{"compound": "restructured clean β-Si3N4(0001) after a surface hydrogen uptake of 2.7 atoms nm⁻²", "system": "1.50 nm² cell", "method": "r2SCAN+rVV10", "remark": "from a provisional projection", "average H–Si ICOHP of added H bonded to 1 Si [eV]": -6.55, "mean H-Si bond order (ICOBI) for added H bonded to 1 Si": 0.89}